DFT-PBEsol gives Cs₃Rb₅O₄ (Cm) an average nearest-neighbor distance around Cs (CN = 3) of 2.812 Å and an average nearest-neighbor distance around Rb (CN = 3) of 2.730 Å.